r2SCAN shifted to the HSE06 gap gives Li5PS4F2 [Amm2] a zero-frequency electronic refractive index of 2.03, an electronic dielectric constant of 4.13, a n(589 nm) of 2.10, an optical birefringence (λ → ∞) of 0.008, a Δn(589 nm) of 0.010 and a reciprocal dispersive power of 21.
r2SCAN+rVV10 shifted to the HSE06 gap predicts that KAgScCl₆ [C2, no. 5] has a zero-frequency electronic refractive index of 1.89, an electronic dielectric constant of 3.57, a n(589 nm) of 1.99, an optical birefringence (λ → ∞) of 0.276, a Δn(589 nm) of 0.630 and a direct absorption onset at α = 1 μm⁻¹ of 1.69 eV.
r2SCAN shifted to the HSE06 gap gives CsCaHfF₇ [Cmcm, no. 63] a zero-frequency electronic refractive index of 1.48, an electronic dielectric constant of 2.20, a n(589 nm) of 1.49, an optical birefringence (λ → ∞) of 0.008, a Δn(589 nm) of 0.008 and a reciprocal dispersive power of 93.
r2SCAN shifted to the HSE06 gap predicts that Rb₂GdDyO₄ [P3̄m1, no. 164] has a zero-frequency electronic refractive index of 1.85, an electronic dielectric constant of 3.41, a n(589 nm) of 1.88, an optical birefringence (λ → ∞) of 0.065, a Δn(589 nm) of 0.069 and a reciprocal dispersive power of 41.
r2SCAN+rVV10 shifted to the HSE06 gap predicts that SrCa₂Bi₂ [P3̄m1, no. 164] has a zero-frequency electronic refractive index of 2.95, an electronic dielectric constant of 8.70, a n(589 nm) of 4.25, an optical birefringence (λ → ∞) of 0.101, a Δn(589 nm) of 0.168 and a direct absorption onset at α = 1 μm⁻¹ of 1.74 eV.
r2SCAN+rVV10 shifted to the HSE06 gap predicts that Ba₃GeSe₄ [Pm, no. 6] has a zero-frequency electronic refractive index of 2.60, an electronic dielectric constant of 6.77, a n(589 nm) of 2.92, an optical birefringence (λ → ∞) of 0.447, a Δn(589 nm) of 1.077 and a direct absorption onset at α = 1 μm⁻¹ of 1.59 eV.
r2SCAN+U shifted to the HSE06 gap gives Ba₄Fe₃MoO₁₂ [P4/mmm, no. 123] a zero-frequency electronic refractive index of 2.64, an electronic dielectric constant of 6.98, a n(589 nm) of 2.35, an optical birefringence (λ → ∞) of 0.310, a Δn(589 nm) of 0.322 and a direct absorption onset at α = 1 μm⁻¹ of 1.41 eV.
r2SCAN+rVV10 shifted to the HSE06 gap gives ordered BaSe₀.₂₅S₀.₇₅ [P2/m, no. 10] a zero-frequency electronic refractive index of 2.16, an electronic dielectric constant of 4.67, a n(589 nm) of 2.27, an optical birefringence (λ → ∞) of 0.081, a Δn(589 nm) of 0.131 and a direct absorption onset at α = 1 μm⁻¹ of 2.97 eV.